{"compound": "NH3 adsorbed on Rh(111) precovered with 6.0 Cl per nm²", "system": "1.01 nm² cell", "method": "rev-vdW-DF2", "minimum adsorbate–surface N–Rh distance [Å]": 2.13, "r(N–H) within the adsorbate [Å]": 1.03}